When the reaction O-H* + Hf(NEtMe)4 → O-Hf(NEtMe)3* + HNEtMe (first ligand exchange) on hydroxylated α-Al2O3(0001), with 15.3 bridging OH per nm² (1.37 nm² cell) is calculated with rev-vdW-DF2//r2SCAN+rVV10 (remark: not checked against measurements), the ΔE_ads before reaction (negative if bound) is -1.06 eV, the best-site reaction energy including product desorption, from separated reactants to separated products (best of the sites found) is -1.91 eV and the product-complex energy relative to the separated reactants (products adsorbed, not yet desorbed) is -0.64 eV.
We ran RPBE//r2SCAN+rVV10 on the reaction BH3(g) → BH2* + H* (dissociative adsorption; BH2 goes to the Ge atom and H to the Si atom) at the two atoms of one dimer (bare Ge and bare Si) on clean Ge(001)-2×1 (2.56 nm² cell) (remark: not checked against measurements) and found that its ΔE_ads before reaction (negative if bound) is -1.19 eV.
When the reaction N-AlEt2* + NH3 → N-AlEt(NH2)* + C2H6 (co-reactant's ligand exchange; following N-H* + AlEt3 → N-AlEt2* + C2H6; the grafted Al is bonded to one N and one NH2 of the surface) on AlN (10-10) surface, NH₂:Al = 1:1 and H:N = 1:1 in the top layer, NH₂ on Al and H on N (cell cross-section 0.93 nm² parallel to the surface) is calculated with RPBE//r2SCAN+rVV10 (remark: not checked against measurements), the ΔE_ads before reaction (negative if bound) is 0.02 eV, the ΔE_rxn from the separated reactants to the separated products is -1.25 eV, the best-site reaction energy including product desorption, from separated reactants to separated products (best of the sites found) is -1.39 eV, the product-complex energy relative to the separated reactants (products adsorbed, not yet desorbed) is -1.04 eV and the E_des of the gaseous product is -0.21 eV.
When the reaction SiH2(g) + Cl* → SiH2Cl* (insertion in a surface bond) at a surface Si atom on Cl-terminated Si(111) (cell cross-section 1.15 nm² parallel to the surface) is calculated with rev-vdW-DF2//r2SCAN+rVV10 (remark: not checked against measurements; a structure isn't fully relaxed; other bonds change too), the ΔE_ads before reaction (negative if bound) is -0.67 eV.
When the reaction Si2H6(g) → Si2H5* + H* (dissociative adsorption) at the two atoms of one dimer (bare Ge and bare Ge) on clean Ge(001)-2×1 (2.56 nm² cell) is calculated with HSE06-D3(BJ)//r2SCAN+rVV10 (remark: not checked against measurements), the ΔE_ads before reaction (negative if bound) is -0.75 eV and the product energy referenced to the separated reactants is -1.95 eV.
When the etch step (*O)3Si(OH) + HF(g) → (*O)2SiF(OH) + *OH (HF breaking the Si-O back bond, with a neighbouring group of the surface as the proton's relay) on α-cristobalite SiO2(101) with 4.9 single silanols per nm² (1.63 nm² cell) is calculated with rev-vdW-DF2//r2SCAN+rVV10 (remark: not checked against measurements), the adsorption energy of the reactant in the initial state, negative when bound is -0.65 eV, the energy of reaction, separated reactants to product is 0.30 eV and the energy of reaction at the most stable site found, referenced to the separated reactants is -0.33 eV.
When the reaction O-GaEt2* + H2O → O-GaEt(OH)* + C2H6 (co-reactant's ligand exchange; following O-H* + GaEt3 → O-GaEt2* + C2H6; the grafted Ga is bonded to one O and one OH of the surface) on β-Ga₂O₃(010), hydroxylated, terminal OH 5.8 nm⁻², bridging OH 5.8 nm⁻² (cell cross-section 1.37 nm² parallel to the surface) is calculated with ωB97M-V//r2SCAN+rVV10 (remark: not checked against measurements), the ΔE_ads before reaction (negative if bound) is -0.87 eV, the ΔE_rxn from the separated reactants to the separated products is -1.14 eV, the best-site reaction energy including product desorption, from separated reactants to separated products (best of the sites found) is -1.72 eV, the product-complex energy relative to the separated reactants (products adsorbed, not yet desorbed) is -1.34 eV and the E_des of the gaseous product is 0.20 eV.
When the reaction SiHCl(g) → SiHCl* (addition to dangling bonds; the Si atom bridges the two sites) at two neighbouring atoms of a step's edge (bare C and bare C) on otherwise H-terminated 4H-SiC(0001) with bilayer steps (cell cross-section 2.62 nm² parallel to the surface) is calculated with HSE06-D3(BJ)//r2SCAN+rVV10 (remark: not checked against measurements; one of the step's bonds has already formed), the ΔE_ads before reaction (negative if bound) is -3.62 eV.
When the reaction O-HfCl3* + H2O → O-HfCl2(OH)* + HCl (co-reactant's ligand exchange; following O-H* + HfCl4 → O-HfCl3* + HCl; the grafted Hf is bonded to one O and two OH of the surface) on hydroxylated hexagonal La₂O₃(0001) at a coverage of 10.0 OH per nm² (cell cross-section 1.20 nm² parallel to the surface) is calculated with rev-vdW-DF2//r2SCAN+rVV10 (remark: not checked against measurements), the ΔE_ads before reaction (negative if bound) is -0.87 eV, the ΔE_rxn from the separated reactants to the separated products is 0.54 eV, the product-complex energy relative to the separated reactants (products adsorbed, not yet desorbed) is 0.01 eV and the E_des of the gaseous product is 0.53 eV.
When the reaction MoCl5 → MoCl4* + Cl* (dissociative adsorption) on uncovered monoclinic HfO₂(-111) (cell cross-section 1.31 nm² parallel to the surface) is calculated with ωB97M-V//r2SCAN+rVV10 (remark: not checked against measurements), the ΔE_ads before reaction (negative if bound) is -3.83 eV and the product energy referenced to the separated reactants is -4.11 eV.
We ran HSE06-D3(BJ)//r2SCAN+rVV10 on the reaction O-SnBr3* + H2O → O-SnBr2(OH)* + HBr (co-reactant's ligand exchange; following O-H* + SnBr4 → O-SnBr3* + HBr; the grafted Sn is bonded to two O of the surface) on amorphous InGaZnO4 with 6.9 OH per nm² (1.16 nm² cell) (remark: not checked against measurements; one patch of a glass that a learned potential made) and found that its ΔE_ads before reaction (negative if bound) is -0.95 eV, its ΔE_rxn from the separated reactants to the separated products is 1.22 eV, its best-site reaction energy including product desorption, from separated reactants to separated products (best of the sites found) is 0.45 eV, its product-complex energy relative to the separated reactants (products adsorbed, not yet desorbed) is 0.80 eV and its E_des of the gaseous product is 0.42 eV.
We ran RPBE//r2SCAN+rVV10 on the etch step CF4(g) → CF3 (on 1 O and 1 Sr) + F (on 4 Sr and 1 Ti) (CF4 breaking its C-F bond) on adsorbate-free, SrO-terminated (001) slab of tetragonal SrTiO₃ (simulation cell with a 1.21 nm² cross-section parallel to the surface) (remark: not checked against measurements) and found that its adsorption energy of the reactant in the initial state, negative when bound is 0.09 eV and its energy of reaction, separated reactants to product is -2.93 eV.
When the ligand transfer F* + AlCl2(CH3) → Cl* + AlFCl(CH3), which hands Cl to the added Al atom (originally bonded to 5 F) on α-AlF3(01-12) with one added AlF3 unit (1.92 nm² cell) is calculated with HSE06-D3(BJ)//r2SCAN+rVV10 (remark: not checked against measurements), the adsorption energy of the reactant in the initial state, negative when bound is -2.66 eV, the ΔE_rxn (separated reactants → separated products) is 0.25 eV, the final-state energy before desorption, relative to the separated reactants is -1.49 eV, the desorption energy (E_des) of the gas-phase product is 1.74 eV and the ΔE (separated reactants → separated products, most stable surface structure found) is 0.06 eV.
We ran RPBE//r2SCAN+rVV10 on the etch step SF6(g) → 3 F (each on 2 Ag) + SF3 (near the surface, with no covalent bond to it), where the SF3 is held as a cation (SF6 breaking its S-F bond) on bare Ag(111) (1.15 nm² cell) (remark: not checked against measurements) and found that its adsorption energy of the reactant in the initial state, negative when bound is 0.17 eV and its energy of reaction, separated reactants to product is -0.75 eV.
We ran r2SCAN+rVV10 on the reaction AlMe3 → AlMe2* + Me* (dissociative adsorption) on Cu(111) clean surface (cell cross-section 0.88 nm² parallel to the surface) (remark: not checked against measurements) and found that its ΔE_ads before reaction (negative if bound) is -1.10 eV and its product energy referenced to the separated reactants is -1.12 eV.
We ran ωB97M-V//r2SCAN+rVV10 on the reaction O-Hf(NMe2)3* + H2O → O-Hf(NMe2)2(OH)* + HNMe2 (co-reactant's ligand exchange; following O-H* + Hf(NMe2)4 → O-Hf(NMe2)3* + HNMe2; the grafted Hf is bonded to two O of the surface) on hydroxylated monoclinic ZrO2(-111), with 4.5 bridging OH per nm² (1.33 nm² cell) (remark: not checked against measurements) and found that its ΔE_ads before reaction (negative if bound) is -1.26 eV, its ΔE_rxn from the separated reactants to the separated products is -0.70 eV, its best-site reaction energy including product desorption, from separated reactants to separated products (best of the sites found) is -0.80 eV, its product-complex energy relative to the separated reactants (products adsorbed, not yet desorbed) is -1.01 eV and its E_des of the gaseous product is 0.30 eV.
We ran ωB97M-V//r2SCAN+rVV10 on the reaction O-H* + SiH2Cl2 → O-SiH2Cl* + HCl (first ligand exchange) on wurtzite-phase ZnO(0001) ALD starting surface with 5.6 bridging hydroxyls (OH) per nm² (cell cross-section 1.08 nm² parallel to the surface) (remark: not checked against measurements; a more strongly bound state lies off this path; the polar slab has an unscreened field) and found that its ΔE_ads before reaction (negative if bound) is -1.57 eV.